Simulation summary

Bi7La3, slab model of the (010) surface, about 13 Å thick, with As for the outermost Bi
functional: DFT (PBEsol)
work function Φ: 3.26 eV

(10-10)-oriented hexagonal Bi2GaZr3Hf3 surface (space group P-62m, No. 189), 19.7 Å film
functional: r2SCAN meta-GGA
work function Φ: 3.65 eV

HfTeSe4, Br_Se center (next to 2 Hf and 1 Te) in a sheet, 1 in 24
functional: DFT (PBEsol)
remark: doubtful
work function Φ: 4.48 eV

(11-20)-oriented rhombohedral ZnPd4Sc2Y surface (space group R-3m, No. 166), 4.6 Å film
functional: DFT (PBEsol)
work function Φ: 3.47 eV

(010)-oriented monoclinic Ni2PtFe4Mn surface (space group Cm, No. 8), 6.8 Å film
functional: r2SCAN meta-GGA
work function Φ: 4.05 eV

(010)-oriented monoclinic Cu3Ni2Pt surface (space group Cm, No. 8), 6.5 Å film
functional: HSE03
remark: doubtful
work function Φ: 4.32 eV

Ag3Au2, slab model of the (0001) surface, about 12 Å thick ({111} on the underlying cubic axes), with Cu for the outermost Ag
functional: r2SCAN meta-GGA
remark: doubtful
work function Φ: 4.51 eV

(101)-oriented tetragonal Al4PtGe surface (space group P4/mmm, No. 123), 10.3 Å film
functional: r2SCAN meta-GGA
remark: doubtful
work function Φ: 3.97 eV

(100)-oriented tetragonal MnW4 surface (space group I4/m, No. 87), 3.4 Å film
functional: r2SCAN+rVV10
work function Φ: 4.07 eV

LaRuFeSi2 (space group I-4m2), (100) surface, 8.2 Å film
functional: r2SCAN meta-GGA
remark: doubtful
work function Φ: 3.88 eV

(001)-oriented orthorhombic RhMg2Sr surface (space group Cmcm, No. 63), 16.0 Å film
functional: DFT-LDA
work function Φ: 3.44 eV

(11-20)-oriented trigonal Cu2CeLiP2 surface (space group P-3m1, No. 164), 4.0 Å film
functional: DFT (PBEsol)
work function Φ: 3.23 eV